Computed values

r²SCAN+rVV10 run on α-cristobalite SiO2(101) surface with 4.9 single silanol groups per nm², band of the antisymmetric deformation of CH3 bonded to N (12 modes per cell) at the reacting site after the step Ge-O-H* + Hf(NMe2)4 → Ge-O-Hf(NMe2)3* + HNMe2 (earlier: GeCl4 binds at O-H and loses Cl as HCl, then H2O replaces the grafted group's Cl with OH, releasing HCl (three times)), 1.6 nm² cell (remark: not checked against measurements; the product may have lower forms) finished: infrared intensity (per cell, field normal to the surface) = 21 km/mol
DFT-PBEsol run on bare buckled-dimer Si(100)-p(2×2) surface, band of the rock of CH3 bonded to N (mixed with the antisymmetric deformation of CH3 bonded to N; the highest in wavenumber of 3 such; one mode per cell) at the reacting site after the step SiMe3(NMe2) → SiMe3* + NMe2*, 1.2 nm² cell (remark: not checked against measurements; the product may have lower forms) finished: infrared intensity (per cell, field normal to the surface) = 6.1 km/mol
rev-vdW-DF2 run on hydroxyl-terminated monoclinic HfO2(-111) with 2.3 terminal and 2.3 bridged OH per nm², band of the antisymmetric Mo-O stretch of O bonded to Hf and Mo (2 modes per cell) at the reacting site before the step O-MoO2Cl* + H2O → O-MoO2(OH)* + HCl (earlier: MoO2Cl2 binds at O-H and loses Cl as HCl), 1.3 nm² cell (remark: not checked against measurements) finished: infrared intensity (per cell, field normal to the surface) = 26 km/mol
DFT-PBEsol run on β-Si3N4(10-10) with 4.5 NH2/nm² and 4.5 NH/nm², band of the symmetric C-H stretch of CH3 bonded to N (the higher in wavenumber of 2 such; 3 modes per cell) at the reacting site after the step N-H* + Hf(NMe2)4 → N-Hf(NMe2)3* + HNMe2, 1.3 nm² cell (remark: not checked against measurements; the product may have lower forms) finished: infrared intensity (per cell, field normal to the surface) = 170 km/mol
rev-vdW-DF2 run on amorphous InGaZnO4 with 6.9 OH per nm², band of the umbrella of CH3 bonded to Al (one mode per cell) at the reacting site after the step O-H* + O-AlMe2* → (O)2AlMe* + CH4 (earlier: AlMe3 monomer binds at O-H and loses Me as CH4), 1.2 nm² cell (remark: not checked against measurements; one small patch, and a learned potential made the glass; the product may have lower forms) finished: infrared intensity (per cell, field normal to the surface) = 0.6 km/mol